Simulation summary

orthorhombic Al2 Ni1 Ru1 in No. 65 was studied in DFT (PBEsol), where its density of states within about 0.4 eV of the Fermi level equals 0.277 states/eV per atom. trigonal S1 Sn1 Te1 in No. 156 was studied in r²SCAN+D3(BJ), where its density of states within about 0.4 eV of the Fermi level equals 0.257 states/eV per atom. Within optB88-vdW, hexagonal Al1 Hf1 N3 Ru3 in No. 187 (on the lattice of HfTi3AlN3) is found to have a density of states within about 0.4 eV of the Fermi level of 0.526 states/eV per atom. rhombohedral N7 Nb1 Ti2 Zr4 in No. 166 was studied in DFT (PBEsol), where its density of states within about 0.4 eV of the Fermi level equals 0.388 states/eV per atom.